Computed values

AlGaN₂(100) (Pmc2₁) [wurtzite (11-20)] covered by Bi₂Te₃(0001) (R-3m) was studied in r2SCAN+rVV10, where its work of separation equals 0.45 J/m², its shortest distance across equals 2.88 Å and its interface dipole equals -0.50 eV. Cr(110)/InTaO₄(−111) was studied in r2SCAN+rVV10 (remark: this method failed a lab check: a work of adhesion's change between two substrates), where its work of separation equals 2.23 J/m², its work of adhesion (at most twice the metal's surface energy) equals 2.23 J/m² and its contact angle equals 107 degrees. Within r2SCAN+rVV10, CeO₂(111) (Fm-3m) covered by V₃Sn(111) (Pm-3n) (remark: this method failed a lab check: work of separation) is found to have a work of separation of 3.38 J/m². Ca₂ZnN₂(001) (I4/mmm) covered by Si₂N₂O(110) (Cmc2₁) was studied in r2SCAN+rVV10, where its work of separation equals 2.84 J/m², its shortest distance across equals 1.76 Å and its interface dipole equals 3.73 eV.